Calculated properties

| Crystal | Case | Theory | Remark | Result |
|---|---|---|---|---|
| unsupported 8-cation-layer HfO2 (-101) slab cleaved from the monoclinic P21/c phase | with 4 H2O taken up on each face per 35 Å² cell | one-shot HSE06 on r2SCAN+rVV10 orbitals and geometries | not checked against measurements; some molecules are loosely bound and turn easily; sensitive to the arrangement of H; the k-mesh can miss a band edge | electron affinity (from the bulk band edge, mean of both faces) 1.08 eV |
| unsupported 3-cation-layer ZrO2 (111) slab cleaved from the monoclinic P21/c phase | with 4 H2O taken up on each face per 49 Å² cell | one-shot HSE06 on r2SCAN+rVV10 orbitals and geometries | not checked against measurements; sensitive to the arrangement of H; the k-mesh can miss a band edge | electron affinity (from the bulk band edge, mean of both faces) 1.79 eV |
| unsupported 5-cation-layer Hf0.5Zr0.5O2 (111) slab cleaved from the monoclinic P21/c phase | Hf and Zr in alternate planes, with 1 × (O added as a peroxide) on each face per 49 Å² cell | one-shot HSE06 on r2SCAN+rVV10 orbitals and geometries | not checked against measurements; the k-mesh can miss a band edge | electron affinity (from the bulk band edge, face with the higher vacuum level) 2.85 eV; electron affinity (from the bulk band edge, face with the lower vacuum level) 2.76 eV |